Calculated properties

Calculations on a single ZrSe2 sheet on a polar monolayer Ga2Se3 substrate of the α-In2Se3 structure type ((1×1)/(1×1) cell, lattice mismatch taken up by the polar layer, its dipole and fourfold-coordinated side facing ZrSe2) with r²SCAN+rVV10 (remark: not checked against measurements; rough, as the gap is nearly or fully closed) yield an interlayer binding energy of 16.88 meV/Å², an interlayer spacing between the facing atomic planes of 3.140 Å and an electron transfer from the polar layer to ZrSe2 of 2.18 ×10¹² cm⁻².
Calculations on gaseous Mo(NtBu)H2 (name: (tert-butylimido)dihydridomolybdenum) with r²SCAN-D4//ωB97X-D3(BJ) (remark: not checked against measurements) yield a vertical ionization energy of 8.15 eV, an adiabatic ionization energy of 6.66 eV, a vertical electron affinity of 0.67 eV, an adiabatic electron affinity of 1.10 eV and an anion vertical detachment energy of 1.72 eV.
Calculations on the O vacancy in alpha-Al2O3 in R-3c, No. 167 (charge +1, spin 1/2, about C2 symmetry, nucleus: O with 4 Al at 1.87 to 1.96 Å, 3.25 Å from the atom with the most spin, mean of 2 alike) with r²SCAN on HSE06 geometries yield a quadrupole coupling eQVzz/h of ¹⁷O of 2.59 MHz and a net spin on the atom (in its Voronoi cell) of 0.039 electrons.
Calculations on Cu substituting for Al at the coincidence interface of Al-terminated θ-CuAl2(001) with Ti(0001) (substituting for Al 1.2 Å from the interface plane, one antisite atom per 1.08 nm², matched at 3:15 surface cells, rotated by 15°, Ti strained by 0.1% and -3.6%) with r²SCAN (remark: not checked against measurements; an idealized interface, with no sites tried inside the Ti; the partner has distorted; may not be fully relaxed; the host has moments that may be an artifact; the interface was relaxed in a higher electronic state) yield a segregation energy from a substitutional site in bulk CuAl2 (negative if bound) of -0.37 eV.
Calculations on the gas-phase conversion of SnCl4 to Sn(CH3O)Cl3 via protonolysis by CH3OH with release of HCl with PBE0-D3(BJ)//ωB97X-D3(BJ) (remark: the same calculation in ωB97M-V missed its lab check on activation energies; the saddle lies below the separated products) yield an activation enthalpy at 298 K (from separated reactants, singlet path) of 42.3 kJ/mol.
With r²SCAN+rVV10, we obtain for bare m-ZrO2(-111) with adsorbed BCl3 (undissociated, 0.75 molecules/nm²) a shortest bond from adsorbate Cl to surface Zr of 2.70 Å, a shortest bond from adsorbate B to surface O of 1.37 Å and a largest change in B-Cl bond length on adsorption of 0.271 Å.
Calculations on interstitial H in amorphous InGaZnO4 of low density (5.53 g/cm³) (charge -1, as a hydroxyl whose O is bonded to Zn at 2.05 Å, In at 2.14 Å, with the next O 1.96 Å from H) with r²SCAN (remark: a learned potential made the glass; this method's wavenumbers just missed their lab check) yield a harmonic O-H stretch wavenumber of 3570 cm-1, a O-H bond length of 0.973 Å and a Bader charge of H of 0.60 e.
Calculations on the gas-phase reaction Li(allyl) → Li + allyl with ωB97M-V//ωB97X-D3(BJ) (remark: not checked against measurements) yield a bond dissociation energy at 0 K of 2.22 eV.
Calculations on Ag adatom on free-standing 1H-MoS2 monolayer with a MoS_3 vacancy cut from the upper face, one Mo removed with three of its S neighbours (deposited from above, final relaxed position, 77 atoms in the periodic sheet) with HSE06+rVV10 on r²SCAN+rVV10 geometries yield a highest filled level relative to the vacuum (on the atom's side) of -5.89 eV and a lowest empty level relative to the vacuum (on the atom's side) of -4.90 eV.
With harmonic transition-state theory on r²SCAN+rVV10//rev-vdW-DF2, we obtain for NH2NH(a) → NHNH(a) + H(a) on the Mo(110) facet (remark: the same calculation in rev-vdW-DF2 missed its lab check on barriers) a log10 of the forward rate constant in s⁻¹ (200 °C) of 4.7, a log10 of the forward rate constant in s⁻¹ (300 °C) of 6.3, a log10 of the forward rate constant in s⁻¹ (400 °C) of 7.4 and a log10 of the backward rate constant in s⁻¹ (300 °C, per site at unit coverages) of -3.1.
With r²SCAN, we obtain for Si in Fd-3m, No. 227 ([11-2] shear on (111) at fixed hydrostatic p = 8 GPa, other σij relaxed, σ and ε taken with respect to the unsheared state at p) a true shear stress (at 21% shear strain) of 7.43 GPa, a true shear stress (at 24.5% shear strain) of 7.67 GPa, a true shear stress (at 28% shear strain) of 7.89 GPa, a true shear stress (at 31.5% shear strain) of 7.79 GPa and a true shear stress (at 35% shear strain) of 7.69 GPa.
Calculations on the reaction cyclo[CH(SiH3)CHCHCHCH]* → cyclo[CH(SiH2)CHCHCHCH]* + H* on Ru/Si-terminated CsCl-type RuSi(110) with rev-vdW-DF2 (remark: it probably has a faster way to split) yield a Si-H distance in the transition state (breaking bond) of 3.17 Å, a magnitude of the transition state's imaginary frequency (rigid slab) of 402 cm-1, a net Bader charge on the adsorbate in the transition state of -0.28 e and a zero-point correction to the forward barrier of -0.07 eV.
With ωB97X-D3(BJ) (ωB97X-V for some structures), we obtain for the gas-phase ligand exchange Ru(Me-amd)2(CO)2 + AlH3 → RuH(Me-amd)(CO)2 + AlH2(Me-amd) (Me-amd: N,N'-dimethylacetamidinate) a reaction entropy at 298 K and 1 bar of 39.9 J/(mol K) and a zero-point contribution to the reaction enthalpy of 8.5 kJ/mol.
Calculations on the helium–zirconium neutral-atom pair in isolation (b = 0 trajectory on the lowest electronic state found, as a function of relative translational energy) with scalar-relativistic ωB97M-V (remark: not checked against measurements) yield a distance of closest approach (at 1000 eV) of 0.2559 Å and a distance of closest approach (at 3000 eV) of 0.1446 Å.
With transition-state theory on rev-vdW-DF2//r²SCAN+rVV10, we obtain for the reaction Ru(EtCp)2 → C14H17Ru* + H* (by C-H scission, on the surface's metal atoms; Ru(EtCp)2 = bis(ethylcyclopentadienyl)ruthenium) at a full inhibitor layer of acetylacetone (enol) (bound by Hacac → C5H7O2* + ½ H2; 3.4 per nm²), less one molecule per cell, on clean TiN(100) surface (1.78 nm² supercell, gas pressure 10 Pa) (remark: not checked against measurements; a product has no bond to the surface, and might desorb; its electronic state is in doubt; with estimated vibrations) a log10 of the reverse rate constant in s⁻¹ (250 °C) of 9.1.
Calculations on interstitial O next to interstitial O in monoclinic HfO2 in P21/c (charge +1, spin 1/2, about C1 symmetry, nucleus: O with 1 O at 1.37 Å and 3 Hf at 2.18 to 2.35 Å, 1.37 Å from the atom with the most spin) with r²SCAN on HSE06 geometries (remark: in a test radical the isotropic part was over 25% off the all-electron value) yield an isotropic ¹⁷O hyperfine coupling a of -22.0 MHz and an axial ¹⁷O hyperfine coupling b (A∥ = a + 2b) of -26.3 MHz.
With ωB97M-V/SMD//B3LYP-D4 with no outer waters, we obtain for the aqueous conversion of [Ge(HO2)(OH)5]²⁻ (octahedral, singlet, ligand bound by 1 O, protonated at O) to [GeO(HO2)(OH)3]²⁻ (trigonal bipyramidal, singlet, ligand bound by 1 O, protonated at O) (balanced by liquid water; ligand, in any protonation state: peroxide) (remark: not checked against measurements) a standard Gibbs energy change at 25 °C of 18.4 kJ/mol.
Calculations on gaseous AlMe2(OSiH3)⁻ (doublet, anion of: dimethyl(siloxo)aluminium) with ωB97X-D3(BJ) yield a Al-C distance (center to ligand) of 2.005 Å, a Al-O distance of 1.786 Å, a C-Al-C angle of 112 degrees and a C-Al-O angle of 108 degrees.
With PBE0-D3(BJ), we obtain for the gas-phase reaction MgCl(OiPr) → MgCl + OiPr (remark: not checked against measurements) a bond dissociation enthalpy at 298 K of 370.8 kJ/mol and a reaction entropy at 298 K and 1 bar of 153 J/(mol K).
With ωB97X-D3(BJ), we obtain for the gas-phase conversion of TaI5 to TaClI4 via protonolysis by HCl with release of HI a Ta-Cl distance (new bond in the first product) of 2.31 Å, a Ta-Cl Mayer bond order (new bond in the first product) of 1.17, a Hirshfeld charge on the Ta in the first product of 0.38 e, a H-I distance (new bond in the second product) of 1.61 Å and a H-I Mayer bond order (new bond in the second product) of 0.99.
With HSE06 on r²SCAN geometries, we obtain for an O atom (bonded to 1 Ga and 2 Zn at 1.82 to 1.98 Å) in amorphous indium gallium zinc oxide with an atomic ratio of In:Ga:Zn = 1:1:4 (defect-free quenched configuration #1) (remark: such values missed their lab check; a learned potential made the glass; the sign means little, as η is near 1) a quadrupole coupling C_Q of ¹⁷O of 4.85 MHz.
Calculations on the etch step (*O)SiF3 + CF2(g) → SiF3-CF2-*O (CF2 inserting into the Si-O back bond; once the site has reacted with 1 HF) on OH-terminated α-quartz SiO2(0001) (9.7 geminal silanols/nm²) (1.44 nm² supercell) with transition-state theory on ωB97M-V//r²SCAN+rVV10 with a CCSD(T) cluster correction (remark: r2SCAN+rVV10 missed its lab check on barriers; a higher saddle may lie on the way) yield a log10 of the rate of crossing the barrier in s⁻¹ (from the gas at 1 Torr, per free site, 25 °C) of -25.9, a log10 of the rate of crossing the barrier in s⁻¹ (from the gas at 1 Torr, per free site, 250 °C) of -15.1, a log10 of the rate of crossing the barrier in s⁻¹ (from the gas at 1 Torr, per free site, 600 °C) of -9.2, a log10 of the rate constant of crossing the barrier in s⁻¹ (from the adsorbed state, 25 °C) of -20.4, a log10 of the rate constant of crossing the barrier in s⁻¹ (from the adsorbed state, 250 °C) of -7.6 and a log10 of the rate constant of crossing the barrier in s⁻¹ (from the adsorbed state, 600 °C) of -0.9.
Calculations on a Zn atom (with a share of the trapped electrons; neighbours O at 1.98, 2.00 and 2.07 Å; nearest metal Ga at 2.35 Å; 5.37 Å from the defect) at an O vacancy holding one H (charge -1; as H on metal; the missing O was bonded to 2 Ga and 1 Zn; nearest metals Zn at 1.6 Å, Ga at 1.8 Å, Zn at 3.0 Å, Ga at 3.2 Å and Zn at 3.3 Å) in amorphous gallium zinc oxide with an atomic Ga:Zn ratio of 1:2 with r²SCAN (remark: a learned potential made the glass; metals trap two of the electrons, and in HSE06 such forms are almost never as stable as charge +1) yield a gain of s electrons in the atom's sphere (relative to the same atom without the defect) of 0.09.
Calculations on interstitial O in B4 ZnO (charge state +1, C1 symmetry) with HSE06 at r²SCAN's lattice yield a bond length O-O (at the defect) of 1.309 Å.
Calculations on an In atom (neighbours O at 2.14, 2.17, 2.18, 2.24, 2.27 and 2.37 Å; nearest metal Ga at 2.99 Å; 3.95 Å from the defect) at an O vacancy (charge +1; the missing O was bonded to 2 In and 1 Ga; nearest metals In at 2.1 Å, In at 2.3 Å, Ga at 3.3 Å, In at 3.4 Å and In at 3.6 Å) in amorphous indium gallium oxide with an atomic In:Ga ratio of 1:1 with LAK on r²SCAN geometries (remark: a learned potential made the glass; it may ionize in a larger cell; this form is never the stable one in HSE06) yield a net s spin on the atom (in its PAW sphere) of 0.004 electrons, a net p spin on the atom (in its PAW sphere) of 0.000 electrons and a net d spin on the atom (in its PAW sphere) of 0.000 electrons.
With r²SCAN, we obtain for the Ti-O complex (substitutional Ti and off-center substitutional O on two Ir sites) in Ir in Fm-3m, No. 225 (4.56 Å pair in a 108-site cell, parent sites 3.85 Å apart, no host atom common to both first shells, O–Ir coordination number 3) (remark: this method missed its lab check on indium's pairs in Cu and Ag; may include binding to the vacancy beside O; the interaction reaches far, so further shells and periodic images may matter) a binding energy (positive if they attract) of -0.180 eV.
With HSE, we obtain for a regular Si atom (as a self-trapping site) near the interface of HfO2/SiO2 on Si(001) (0.9 Å into the amorphous SiO2 from interface 3, the second interface of SiO2 with HfO2, at a site bonded to 4 O) (remark: one site in one model) a net spin moment (charge state 0) of 0.00 μB.
Calculations on SiCl2F(ads) → SiCl2(ads) + F(ads) on Si-terminated PtSi(011) (axes b < a < c) with r²SCAN+rVV10//rev-vdW-DF2 (remark: not checked against measurements) yield a reaction energy (each species adsorbed separately) of -0.21 eV.
Calculations on Sc-doped polar orthorhombic HfO2 (Pca2₁) with Sc on 6.25% of cation sites and charge-compensating vacancies on 1.56% of O sites (ε_biax = +1%, (001) film, one Hf30Sc2O63 SQS, monodomain, axes: 1 long, 3 along P (P = 0 in fluorite)) with r²SCAN (remark: not checked against measurements) yield a piezoelectric constant e33 of -1.47 C/m², a piezoelectric constant e31 of -2.25 C/m², a piezoelectric constant e32 of -1.48 C/m², a piezoelectric constant e15 of -0.41 C/m² and a piezoelectric constant e24 of 0.50 C/m².
With r²SCAN, we obtain for SnO2 (P42/mnm) at a substitutional W doping level of 8.6×10²⁰/cm³ (3.12% of Sn positions) (periodic dopants in charge state q = 0, undoped lattice parameters from r2SCAN, w/o SOC) (remark: the same calculation in HSE06 missed its lab check) a rise of the absorption edge (undoped host with as many electrons in rigid bands) of 1.279 eV, an optical effective mass (undoped host with as many electrons in rigid bands) of 0.377 m_e and a unscreened plasma energy (undoped host with as many electrons in rigid bands) of 1.78 eV.
Calculations on the reaction ZnCl* + F* + HCl(g) → ZnCl2* + HF(g) at the added Zn atom (originally bonded to 5 F) on ZnF2(110) plus one ZnF2 unit (1.65 nm² supercell) with r²SCAN+rVV10 (remark: not checked against measurements) yield a reaction energy of the ligand's uptake of -0.32 eV.
Calculations on an O atom (bonded to 2 In and 2 Ga; 3.81 Å from the defect) at interstitial H (charge -1; as a hydroxyl; nearest metals Ga at 2.4 Å, In at 2.5 Å, Ga at 2.6 Å, In at 2.6 Å and In at 2.7 Å) in amorphous In-Ga oxide (In:Ga = 2:1) with HSE06 on r²SCAN geometries (remark: such values missed their lab check; a learned potential made the glass; metals trap two of the electrons, and in HSE06 such forms are almost never as stable as charge +1; the sign means little, as η is near 1) yield a quadrupole coupling C_Q of ¹⁷O of 3.31 MHz.